Ca4MgCdP2As2 (Cm) by PBEsol => E_f -1.01 eV/atom
Cd3 S1 Se2 (Cc) by WC (remark: doubtful: it includes the strain energy of another functional's geometry) => E_f -0.57 eV/atom
Ag1 Br6 Cs2 Cu1 (I4/mmm) by PBEsol => E_f -1.07 eV/atom
Ni1 P1 Ta4 (P4/mcc) by r2SCAN => E_f -0.50 eV/atom